formula & space group & system & theory & volume [Å³ per atom] \\
\hline
Mg$_4$RhAg & P4/mmm & pressurized to 3 GPa & r²SCAN & 17.2 \\